- CsScGeS3 in P21/m: r2SCAN+rVV10 average net Bader charge per Cs atom 0.82 e, average net Bader charge per Sc atom 1.88 e, average net Bader charge per Ge atom 0.76 e, average net Bader charge per S atom -1.15 e
- intermetallic Y3Sc7Rh4 in C2/m, No. 12: r²SCAN average net Bader charge per Y atom 1.46 e, average net Bader charge per Sc atom 0.97 e, average net Bader charge per Rh atom -2.80 e